crystal  space group  system  method  nearest-neighbor Al-Te distance (charge state -1) [Å]
trigonal tellurium  P3121  Al at an interstitial site  hybrid DFT (HSE06)  2.56